- (101)-oriented Ga3 Ir2 Pd1 surface (P4/mmm, No. 123), 5.6 Å film: r2SCAN+SOC (remark: doubtful: it includes the strain energy of another functional's geometry) surface energy 1.71 J/m2
- (110)-oriented Co1 Mg1 Rh1 Si1 surface (F-43m, No. 216), 4.1 Å film: MACE-MPA-0 (machine-learned potential) surface energy 1.12 J/m2
- (10-10)-oriented Ba1 Ga2 Ni1 surface (R-3m, No. 166), 6.0 Å film: SevenNet-l3i5 (machine-learned potential) surface energy 0.67 J/m2
- (10-10)-oriented Al3 Ru1 Sn2 Y3 surface (P-62m, No. 189), 18.6 Å film: DFT-HSE06 (remark: doubtful: it includes the strain energy of another functional's geometry) surface energy 1.18 J/m2
- (110)-oriented Ru1 Ta1 V2 surface (F-43m, No. 216), 6.5 Å film: DFT (LDA) (remark: doubtful: it includes the strain energy of another functional's geometry) surface energy 3.31 J/m2
- (010)-oriented Cd1 Mg1 S2 surface (Cm, No. 8), 8.1 Å film: DFT-PBEsol surface energy 0.53 J/m2
- (001)-oriented Hf1 Ta5 W6 surface (Immm, No. 71), 13.7 Å film: DFT (LDA) (remark: doubtful: it includes the strain energy of another functional's geometry) surface energy 3.41 J/m2
- (001)-oriented Co4 Ge6 Zr1 surface (I-42m, No. 121), 8.5 Å film: DFT-PBEsol surface energy 1.45 J/m2
- (100)-oriented Nb1 Pd1 surface (C2/m, No. 12), 13.6 Å film: r2SCAN+SOC surface energy 1.94 J/m2
- (100)-oriented Pd7 Si2 Y1 surface (I4/mmm, No. 139), 6.0 Å film: HSE12 (remark: doubtful: it includes the strain energy of another functional's geometry) surface energy 1.47 J/m2
- (0001)-oriented Cr1 Pt3 surface (P6_3/mmc, No. 194), 4.5 Å film: DFT-r2SCAN surface energy 1.75 J/m2
- (100)-oriented Ag1 S2 Y1 surface (P2/m, No. 10), 13.0 Å film: r2SCAN+SOC (remark: doubtful: it includes the strain energy of another functional's geometry) surface energy 0.40 J/m2
- (001)-oriented Au2 Cu2 Pd1 Zn2 surface (C2/m, No. 12), 12.5 Å film: DFT-r2SCAN surface energy 1.37 J/m2
- (11-20)-oriented Ag2 Ba1 In4 Rh1 surface (R-3m, No. 166), 6.9 Å film: PET-OMat-S (machine-learned potential) surface energy 0.57 J/m2
- (100)-oriented Pd3 Ta1 surface (Pmmn, No. 59), 4.5 Å film: HISS (remark: doubtful: it includes the strain energy of another functional's geometry) surface energy 1.88 J/m2
- (10-10)-oriented Cr1 Rh2 surface (P6_3/mmc, No. 194), 6.9 Å film: DFT-r2SCAN (remark: doubtful) surface energy 2.23 J/m2
- (010)-oriented Hf1 In2 O7 Si1 surface (Cm, No. 8), 4.4 Å film: mBEEF (remark: doubtful: it includes the strain energy of another functional's geometry) surface energy 1.21 J/m2
- (110)-oriented chalcopyrite MgSnSb2 surface, 9.2 Å film: DFT-PBEsol surface energy 0.49 J/m2
- AgBi2O3F (P21/m), (010) surface, 5.3 Å film: HSEsol+SOC (remark: doubtful: it includes the strain energy of another functional's geometry) surface energy 0.40 J/m2
- (10-11)-oriented Cr2 O6 Y1 surface (P-31m, No. 162), 12.7 Å film: PET-OMat-S (machine-learned potential) surface energy 0.27 J/m2
- PbCd2Se3 (C2/c), (010) surface, 12.3 Å film: TM (remark: doubtful: it includes the strain energy of another functional's geometry) surface energy 0.40 J/m2
- (001)-oriented Rb2 Sn1 Sr1 Te4 surface (I-42m, No. 121), 19.9 Å film: DFT-PBEsol surface energy 0.45 J/m2
- (100)-oriented Al1 Hf1 Rh1 surface (Pnma, No. 62), 12.6 Å film: PET-OMAD-S (machine-learned potential) surface energy 1.95 J/m2
- (11-20)-oriented Ag1 Ge1 Sc1 surface (P-6m2, No. 187), 10.8 Å film: r2SCAN+SOC (remark: doubtful: it includes the strain energy of another functional's geometry) surface energy 1.35 J/m2
- Sr2PdCuAs4 (Amm2), (010) surface, 11.0 Å film: vdW-DF-cx (remark: doubtful: it includes the strain energy of another functional's geometry) surface energy 1.08 J/m2
- Ir3Rh3Pt (R-3), (0001) surface, 8.8 Å film: BEEF-vdW (remark: doubtful: it includes the strain energy of another functional's geometry) surface energy 2.06 J/m2
- K2MnCl4Br2 (I4/mmm), (101) surface, 22.6 Å film: vdW-DF-C09 (remark: doubtful: it includes the strain energy of another functional's geometry) surface energy 0.25 J/m2
- (100)-oriented orthorhombic lanthanum titanium trioxide surface (Pnma, No. 62), 5.6 Å film: HISS (remark: doubtful: it includes the strain energy of another functional's geometry) surface energy 1.10 J/m2
- (110)-oriented Ni1 Ru1 Y2 surface (Fm-3m, No. 225), 7.1 Å film: DFT-HSE06 (remark: doubtful: it includes the strain energy of another functional's geometry) surface energy 1.46 J/m2
- (100)-oriented La1 Ni1 P2 V1 surface (I-4m2, No. 119), 5.7 Å film: DFT-HSE06 (remark: doubtful: it includes the strain energy of another functional's geometry) surface energy 1.59 J/m2
- (010)-oriented Cd1 Cs1 Li1 O2 surface (P-1, No. 2), 11.2 Å film: SevenNet-l3i5 (machine-learned potential) surface energy 0.39 J/m2
- (010)-oriented Au1 Ni1 Zn3 surface (P2_1/m, No. 11), 3.7 Å film: DFT-PBEsol surface energy 1.29 J/m2